Calculated properties

Al2O3/Ge(001) stack, interface 2, the lower (001) face of Ge against Al2O3
functional: HSE06
remark: one small model of the interface; this method missed its lab check
valence band offset of germanium with amorphous Al2O3, as VBM of germanium minus VBM of the amorphous Al2O3: 2.26 eV
E_CBM(a-Al2O3) − E_CBM(Ge): 2.52 eV

stack of GeO2 on Ge(001) (model 2), heterointerface 2
functional: HISS
remark: one small model of the interface; the same calculation in HSE06 missed its lab check
valence band offset of germanium with amorphous GeO2, as VBM of germanium minus VBM of the amorphous GeO2: 3.86 eV
E_CBM(a-GeO2) − E_CBM(Ge): 1.49 eV